Within r²SCAN, CrGe (P213) is found to have an rms atomic displacement of chromium per Cartesian direction at 298 K of 0.078 Å and an rms atomic displacement of germanium per Cartesian direction at 298 K of 0.083 Å.
Within r²SCAN with spin–orbit coupling, holes in Ga2Te3 (Cc) (remark: The undoped crystal's own electrons and holes change the coefficient by 10 μV/K or more up to 10¹⁸ per cm³ at 900 K, and the second set's often at heavier doping and lower temperature too. Those values hang on the gap, and on giving electrons and holes the same relaxation time. r2SCAN usually makes a gap too narrow. HSE06 gives these bands a gap of 1.15 eV) is found to have a max. power factor/τ (T = 300 K) of 4.2 ×10¹⁰ W/(m K² s), a max. power factor/τ (T = 600 K) of 14 ×10¹⁰ W/(m K² s) and a max. power factor/τ (T = 900 K) of 24 ×10¹⁰ W/(m K² s).
half-Heusler NbRuSb was studied in r²SCAN (remark: signs depend on the cell's orientation), where its clamped-ion electro-optic coefficient r41 equals -0.83 pm/V.
Holes in the valence band of ZnScRhO₄ (Imma) was studied in HSE06 with spin–orbit coupling, where its thermopower at 600 K for a doping level of 1e+18 cm⁻³ equals 703 μV/K, its thermopower at 600 K for a doping level of 1e+19 cm⁻³ equals 506 μV/K, its thermopower at 600 K for a doping level of 1e+20 cm⁻³ equals 312 μV/K and its thermopower at 600 K for a doping level of 1e+21 cm⁻³ equals 146 μV/K.
Within r²SCAN+U+rVV10, CdMn₃Br₈ (R3̄m) (at 300 K) is found to have a 100 × F_cubic/F_harmonic at classical thermal displacements of 23, a Γ_4ph as a percentage of Γ_total for heat-carrying phonons of 8 and a percent of lattice heat conduction due to interband phonon tunneling of 10.
Within r²SCAN+rVV10, Sr₃Te₂S (P3̄m1) is found to have an rms atomic displacement of strontium per Cartesian direction at 0 K of 0.044 Å, an rms atomic displacement of tellurium per Cartesian direction at 0 K of 0.040 Å and an rms atomic displacement of sulfur per Cartesian direction at 0 K of 0.056 Å.
BaPt (P6₃/mmc) was studied in HSE06 with spin–orbit coupling, where its undoped Seebeck coefficient at room temperature equals -16 μV/K, its undoped Seebeck coefficient at 600 K equals -23 μV/K and its undoped Seebeck coefficient at 900 K equals -21 μV/K.
Within r²SCAN, ordered AgIn₀.₅Ga₀.₅S₂ (I4̄) (remark: signs depend on the cell's orientation) is found to have a clamped-ion electro-optic coefficient r41 of -1.49 pm/V, a clamped-ion electro-optic coefficient r63 of -1.46 pm/V, a clamped-ion electro-optic coefficient r51 of 1.18 pm/V and a clamped-ion electro-optic coefficient r13 of 1.15 pm/V.
Within HSE06 with spin–orbit coupling, holes in AuInSe2 (I-42m) is found to have a max. power factor/τ (T = 300 K) of 11 ×10¹⁰ W/(m K² s), a max. power factor/τ (T = 600 K) of 28 ×10¹⁰ W/(m K² s) and a max. power factor/τ (T = 900 K) of 37 ×10¹⁰ W/(m K² s).
Within r²SCAN+rVV10, Ba₂Zr₆BCl₁₇ (I4/m) (at 300 K) is found to have a 100 × F_cubic/F_harmonic at classical thermal displacements of 17, a Γ_4ph as a percentage of Γ_total for heat-carrying phonons of 17 and a percent of lattice heat conduction due to interband phonon tunneling of 23.
CuH (P6₃mc) was studied in r²SCAN, where its phonon free energy Fph(50 K) equals 111 meV atom⁻¹, its phonon free energy Fph(100 K) equals 107 meV atom⁻¹, its phonon free energy Fph(200 K) equals 92 meV atom⁻¹, its phonon free energy Fph(298 K) equals 70 meV atom⁻¹, its phonon free energy Fph(600 K) equals -23 meV atom⁻¹ and its phonon free energy Fph(1000 K) equals -194 meV atom⁻¹.
TaMnCoAl (F4̄3m) was studied in r²SCAN, where its phonon cut-off frequency ν_max equals 388 cm^-1, its frequency of the uppermost LO branch as q → 0 equals 382 cm^-1, its mean vibrational frequency equals 247 cm^-1, its ΘD from the first moment of the phonon DOS equals 474 K, its largest phonon DOS gap equals 34 cm^-1 and its zero-point energy equals 46.0 meV atom⁻¹.
LiLa(CO3)2 (C2/c) was studied in r²SCAN, where its phonon cut-off frequency ν_max equals 1637 cm^-1, its frequency of the uppermost LO branch as q → 0 equals 1637 cm^-1, its mean vibrational frequency equals 563 cm^-1, its ΘD from the first moment of the phonon DOS equals 1079 K, its largest phonon DOS gap equals 262 cm^-1 and its zero-point energy equals 104.6 meV atom⁻¹.
Sr6InCr(BO3)6 (R-3) was studied in HSE, where its ion-clamped dielectric constant equals 3.07, its n equals 1.75, its optical anisotropy Δn equals 0.039, its reflectivity below the band gap equals 0.075 and its electronic polarisability equals 37.5 Å³ per formula unit.
Electron transport in cubic GeTe was studied in HSE06 with spin–orbit coupling, where its thermopower at 600 K for a doping level of 1e+18 cm⁻³ equals -59 μV/K, its thermopower at 600 K for a doping level of 1e+19 cm⁻³ equals -355 μV/K, its thermopower at 600 K for a doping level of 1e+20 cm⁻³ equals -218 μV/K and its thermopower at 600 K for a doping level of 1e+21 cm⁻³ equals -109 μV/K.
Within r²SCAN+U and HSE06, Ba₂YCr₃O₇ (Pmmm) is found to have an ion-clamped dielectric constant of 5.66, an ionic contribution to the dielectric constant of 13.4, a n of 2.38, an optical anisotropy Δn of 0.383, a reflectivity below the band gap of 0.166 and an electronic polarisability of 25.4 Å³ per formula unit.
BaSnS3 (Pnma) was studied in r²SCAN+rVV10, where its phonon cut-off frequency ν_max equals 340 cm^-1, its frequency of the uppermost LO branch as q → 0 equals 340 cm^-1, its mean vibrational frequency equals 180 cm^-1, its ΘD from the first moment of the phonon DOS equals 345 K, its largest phonon DOS gap equals 16 cm^-1 and its zero-point energy equals 33.4 meV atom⁻¹.
Within r²SCAN, SrPbGeO4 (P212121) is found to have a n (E ∥ a) of 1.971, a refractive index for polarisation parallel to the b-axis of 2.001 and a refractive index nc (E ∥ c) of 2.008.
Within HSE, CaBiO(CO₃)F (Pcca) is found to have an ion-clamped dielectric constant of 3.60, a n of 1.90, an optical anisotropy Δn of 0.141, a reflectivity below the band gap of 0.096 and an electronic polarisability of 10.8 Å³ per formula unit.
Within r²SCAN+U, NiRuF₆ (R3̄) is found to have a nearest-neighbour bond length d(Ru–F) of 1.93 Å and a nearest-neighbour bond length d(Ni–F) of 2.00 Å.
Sr₂Ge₃O₈ (C2/m) was studied in r²SCAN, where its highest LO frequency of the IR-active modes equals 737 cm^-1.
OII-HfO₂ was studied in r²SCAN, where its Raman shift of the strongest line equals 456 cm^-1, its percent of the area under the Raman spectrum due to the strongest band equals 22, its absolute Raman efficiency of the dominant peak equals 90 ×10⁻⁹ per cm per sr, its summed Raman efficiency ΣS_i (all peaks) equals 410 ×10⁻⁹ per cm per sr and its Tr(ε∞)/3 equals 5.32. Measurements on HfO2 (phase not stated) find an electronic permittivity of 4 (from refractive index squared).
Within r²SCAN, LuGaO₃ (P6₃cm) (at 600 K) is found to have a phonon frequency below which 50% of the heat is carried of 55 cm^-1 and a phonon frequency below which 90% of the heat is carried of 136 cm^-1.
Within r²SCAN+U, Ba₃Ti₂MoO₉ (C2/m) is found to have a centroid of the Ba-projected phonon DOS of 118 cm^-1, a centroid of the Ti-projected phonon DOS of 281 cm^-1, a centroid of the Mo-projected phonon DOS of 242 cm^-1 and a centroid of the O-projected phonon DOS of 383 cm^-1.
ordered Hf₀.₅Zr₀.₅Se₀.₅S₂.₅ (Pm) was studied in r²SCAN+rVV10 (remark: without LO-TO splitting), where its top zone-centre optical mode equals 529 cm^-1.
Within r²SCAN+U, inverse weberite MnVF₅·2H₂O is found to have a centroid of the Mn-projected phonon DOS of 190 cm^-1, a centroid of the V-projected phonon DOS of 327 cm^-1, a centroid of the O-projected phonon DOS of 380 cm^-1, a centroid of the H-projected phonon DOS of 1673 cm^-1 and a centroid of the F-projected phonon DOS of 285 cm^-1.
Within HSE06 with spin–orbit coupling, Ag2Te2O7 (Imma) is found to have a conductivity-to-relaxation-time ratio (undoped, a direction, 600 K) of 0.027 ×10¹⁸ per Ω m s, a conductivity-to-relaxation-time ratio (undoped, a direction, 900 K) of 0.37 ×10¹⁸ per Ω m s, a relaxation-time-normalized electrical conductivity of the undoped crystal parallel to the b axis at 600 K of 0.032 ×10¹⁸ per Ω m s, a relaxation-time-normalized electrical conductivity of the undoped crystal parallel to the b axis at 900 K of 0.44 ×10¹⁸ per Ω m s, a σcc/τ at zero doping and T = 600 K of 0.017 ×10¹⁸ per Ω m s and a σcc/τ at zero doping and T = 900 K of 0.24 ×10¹⁸ per Ω m s.
Mg₃Ga₂Se₆ (R3) was studied in r²SCAN+rVV10 and r²SCAN, where its C11 equals 55.9 GPa, its C12 equals 25.4 GPa, its C13 equals 24.5 GPa, its C33 equals 80.2 GPa, its C44 equals 16.0 GPa and its C14 equals -0.1 GPa.
Within r²SCAN, HfZr₂Pt₄Sb₄ (I4̄2m) is found to have an rms atomic displacement of hafnium per Cartesian direction at 298 K of 0.065 Å, an rms atomic displacement of zirconium per Cartesian direction at 298 K of 0.065 Å, an rms atomic displacement of platinum per Cartesian direction at 298 K of 0.070 Å and an rms atomic displacement of antimony per Cartesian direction at 298 K of 0.071 Å.
Within r²SCAN, Mn5Si3-type Zr₅Si₃ (P6₃/mcm) is found to have a resistivity temperature coefficient α at room temperature of 0.37 % per K, a ρ(77 K) of 5.1 micro-ohm cm, a 8 nm wire resistivity at room temperature along the best of three axes of 34 micro-ohm cm, a current-weighted electron mean free path at room temperature of 7.0 nm, a τ_Drude (300 K) of 16 fs and an electronic thermal conductivity from the Wiedemann–Franz law at room temperature of 19 W/mK.
Within r²SCAN+U+rVV10, CsVBr₃ (P6₃/mmc) is found to have an isochoric specific heat capacity (298 K) of 0.285 J/g·K.
FeGa₂S₄ (I4̄2m) was studied in r²SCAN and HSE06, where its ion-clamped dielectric constant equals 5.52, its ionic contribution to the dielectric constant equals 2.68, its n equals 2.35, its optical anisotropy Δn equals 0.025, its reflectivity below the band gap equals 0.162 and its electronic polarisability equals 21.1 Å³ per formula unit.